When ClOSb in C2/m is calculated with r2SCAN+D4, the net moment is 0.00 μB/atom.
When zinc-blende ZnS in F-43m (temperature: 300, bands: hse06, carriers: holes, doping: 19) is calculated with strained cells' levels (r2SCAN, without spin-orbit coupling), the holes' deformation potential is 1.9 eV.
When Ca2N in R-3m is calculated with r2SCAN+rVV10, the net moment is 0.00 μB/atom.
We ran PBEsol on L21 AuCuZn2 and found that its energy of formation is -0.16 eV/atom.
When Br2MoO4Zn2 in C2 is calculated with r2SCAN+D4, the volume is 22.6 Å³/atom.
We ran r2SCAN on SrBi2O(BO3)2 in P63 and found that its energy of formation is -2.23 eV/atom.
When BaN4SrTh2 in P63/mmc is calculated with r2SCAN, of the electrons alone, at long wavelengths, the birefringence is 0.117 and the refractive index is 2.724.
We ran r2SCAN on HoPdHS in P4/nmm (remark: 4f levels left out) and found that its calculated band gap is 0.00 eV.
When ZrBrCl2 in Cmcm is calculated with rev-vdW-DF2, the volume is 27.8 Å³/atom.
We ran r2SCAN on silver subfluoride (Ag2F) in P-3m1 and found that its density is 8.77 g/cm³, its energy above competing phases is -48 meV/atom, its cohesive energy is 3.05 eV/atom and its states at Fermi level is 0.11 per eV per atom. Measurements on Ag2F (P-3m1) find a density of 8.57 g/cm³.
When AsSY in P4/nmm is calculated with r2SCAN, the density is 5.25 g/cm³, the energy above competing phases is 18 meV/atom, the cohesive energy is 5.10 eV/atom and the states at Fermi level is 0.07 per eV per atom.
When ClNbS in Pmmn is calculated with vdW-DF3-opt2, the density is 4.61 g/cm³, the energy above competing phases is 70 meV/atom and the states at Fermi level is 0.39 per eV per atom.
When CuRb2S4V in Fddd is calculated with r2SCAN+rVV10, the lowest optical vibration is 25 cm⁻¹, the highest vibration at Γ, with the longitudinal shift is 498 cm⁻¹ and the frequency of Rb in step with its own copies is 78 cm⁻¹.
When F6PbZn in R-3 is calculated with DD-r2SCANH with spin-orbit coupling, the excess of the least direct gap over the band gap by DD-r2SCANH is 0.00 eV.
When Ca3Hg2 in P4/mbm is calculated with isotropic Eliashberg theory in r2SCAN, the superconducting temperature by isotropic Eliashberg theory in r2SCAN is 0.0 K.
When B3Ba2BrS6 in P-1 is calculated with HSE06, the electronic permittivity is 3.73, the lowest optical vibration at Γ is 40 cm⁻¹ and the highest vibration at Γ, with the longitudinal shift is 975 cm⁻¹.
When Au3RbTe2 in P-3m1 is calculated with r2SCAN+rVV10, the static permittivity is 13.2.
When H6InK2Rh in Fm-3m is calculated with DD-r2SCANH with spin-orbit coupling, the calculated band gap is 1.04 eV.
We ran r2SCAN+rVV10 on As2MgZn2 in P-3m1 and found that its net moment is 0.00 μB/atom.
We ran r2SCAN on Li3BiO4 in P42/mnm and found that its energy of formation is -1.68 eV/atom.
When AlO3Rh in R-3 is calculated with r2SCAN, of the electrons alone, the refractive index is 2.418 and the birefringence is 0.064.
We ran r2SCAN+rVV10 on ordered KI1.5Br0.5 in C2/m and found that its volume is 42.6 Å³/atom.
When PbTe in P63/mmc (temperature: 600, bands: hse06, doping: 20) is calculated with Boltzmann transport at a constant relaxation time (r2SCAN's bands fitted to HSE06's, with spin-orbit coupling), the Seebeck coefficient with 10²⁰ electrons per cm³ at 600 K from the bands alone is -111 μV/K, the conductivity mass with 10²⁰ electrons per cm³ at 600 K is 0.22 mₑ, the complexity factor with 10²⁰ electrons per cm³ at 600 K is 2.9, the peak power factor with electrons at 600 K for 10 fs is 16.4 μW/(cm K²), the peak power factor with electrons at 600 K for 10 fs along the best axis is 18.4 μW/(cm K²) and the ratio of the best axis's peak power factor with electrons at 600 K to the worst axis's at that doping is 1.3.
When Au3RhSn4 in P-3m1 is calculated with r2SCAN+rVV10, the width of the hyperbolic range of photon energy is 0.00 eV, the chroma C* is 5, the lightness L* is 86, the redness a* is -1, the yellowness b* is 5 and the least plasma energy over polarisations is 4.87 eV.